1. monoclinic HfO2 (space group P2_1/c), hydrogen-tungsten pair (H_i–W_Hf), charge +1, spin 1, about C1 symmetry, nucleus: W with 7 O at 2.01 to 2.19 Å, part of the defect and with the most spin: DD-PBE0 on HSE06 geometries (remark: transition-metal guests' couplings missed their lab check; the orbital term is left out, and may be large; the isotropic part lacks core polarization) dipolar hyperfine constant T(¹⁸³W) (A∥ = A_iso + 2T) 10.7 MHz